wolframite-type magnesium molybdate by MS1 (remark: doubtful: it includes the strain energy of another functional's geometry) => energy relative to the Cmcm structure 19.92 meV/atom
cobalt monoboride (Pnma) by LDA (VWN) (remark: doubtful: it includes the strain energy of another functional's geometry) => energy relative to the Cmcm structure -28.83 meV/atom
anhydrous magnesium sulfate (F-43m) by PET-OMAD-S (machine-learned potential) => energy relative to the Cmcm structure 58.74 meV/atom
indium orthovanadate (Pnc2) by GGA-PBEsol => energy relative to the Cmcm structure 54.96 meV/atom
NbSi (P213) by OFR2 (remark: doubtful: it includes the strain energy of another functional's geometry) => energy relative to the Cmcm structure 105.3 meV/atom
α-ZrSi (Pnma) by HSE (remark: doubtful: it includes the strain energy of another functional's geometry) => energy relative to the Cmcm structure -3.68 meV/atom
zirconium disilicide (P6222) by HSE (remark: doubtful: it includes the strain energy of another functional's geometry) => energy relative to the Cmcm structure 153.6 meV/atom